Simulation summary

* BaAc5Se8 (space group I-4): r²SCAN+rVV10 magnetic moment per atom 0.00 μB per atom